Computed values

compound  space group  functional  energy of formation [eV/atom]  measured
monoclinic CaMg15S8Te8  C2  HSEsol  -1.29  -
Pd5Al3  Pbam  r²SCAN  -0.85  -
orthorhombic CsHgScTe3  Cmcm  r²SCAN  -1.05  -
orthorhombic AgCa7O48Pt24  Cmmm  r²SCAN  -1.16  -
NiAsO3  P1  r²SCAN  -1.25  -
Rb3Hg2Cl7  I4/mmm  r²SCAN  -1.53  -
MnF3  R-3c  r²SCAN  -2.84  MnF3 (C2/c): formation enthalpy = -1071.1 kJ/mol (298 K)
trigonal HgPt2S3  P-3m1  r2SCAN+rVV10  -0.44  -
hexagonal AlB8NbSc2  P6/mmm  r²SCAN  -0.71  -
orthorhombic Ba2CoCu2LaO7  Pmmm  r²SCAN  -2.12  -
rhombohedral B2S4Sr  R-3  r²SCAN  -1.09  -
Mg24Ni7PdO32  Pm-3m  r2SCAN+U  -2.57  -